First-principles data

compound  symmetry  system  functional  remark  result
Cs2AlCl5  I4mm  -  r²SCAN  -  lowest optical phonon at the zone centre (negative if imaginary) 39.40 cm⁻¹; mean electronic relative permittivity 2.390; long-wavelength refractive index (mean over directions) 1.546; birefringence (extraordinary less ordinary index) -0.023
TaV2Mo5  I4/mmm  on the lattice of TaNb2Mo5  PBEsol  -  lowest optical phonon at the zone centre (negative if imaginary) 126.9 cm⁻¹
4H-stannic sulfide  P6_3mc  +3.6% shear strain between [0001] and [1-100]  r²SCAN+D3(BJ)  -  lowest optical phonon at the zone centre (negative if imaginary) 23.73 cm⁻¹
CaCu4In  F-43m  +1.5% uniaxial strain along [001], other dimensions held  r²SCAN  -  lowest optical phonon at the zone centre (negative if imaginary) 99.14 cm⁻¹
Ti2MoAl5  Pmmm  -  HSE06  -  lowest optical phonon at the zone centre (negative if imaginary) 162.5 cm⁻¹
HgIn4As4Te  R3m  -  SevenNet-l3i5+D3(BJ) (machine-learned potential)  -  lowest optical phonon at the zone centre (negative if imaginary) 13.97 cm⁻¹
CaIn2PbBr6  R3  +3% uniaxial strain along [0001]  PBEsol  -  lowest optical phonon at the zone centre (negative if imaginary) 33.27 cm⁻¹; mean electronic relative permittivity 4.438; long-wavelength refractive index (mean over directions) 2.107; birefringence (extraordinary less ordinary index) -0.026
TaSi  Cmcm  -  r²SCAN  -  lowest optical phonon at the zone centre (negative if imaginary) 141.8 cm⁻¹
Ag4Au2TaNbS8  P-4m2  -  HSE06  -  lowest optical phonon at the zone centre (negative if imaginary) 22.99 cm⁻¹
WPd2  Immm  -  PET-OMAD-S (machine-learned potential)  -  lowest optical phonon at the zone centre (negative if imaginary) 121.2 cm⁻¹
ScMo5  C2/m  -  r²SCAN  -  lowest optical phonon at the zone centre (negative if imaginary) 143.9 cm⁻¹
Cd2Zn3Se3Te2  R3m  +0.5% biaxial strain in the (11-20) plane  r²SCAN  -  lowest optical phonon at the zone centre (negative if imaginary) 25.50 cm⁻¹
MgScCu4  F-43m  +2% uniaxial strain along [111], other dimensions held  SevenNet-l3i5 (machine-learned potential)  -  lowest optical phonon at the zone centre (negative if imaginary) 87.85 cm⁻¹
PdGeS4  P2/m  at 4 GPa  LDA  -  lowest optical phonon at the zone centre (negative if imaginary) 122.0 cm⁻¹
full-Heusler MnCo2Ge  -  -  HISS  doubtful  lowest optical phonon at the zone centre (negative if imaginary) 170.0 cm⁻¹
La5YAu4In2  I4mm  -  PBEsol  -  lowest optical phonon at the zone centre (negative if imaginary) 25.17 cm⁻¹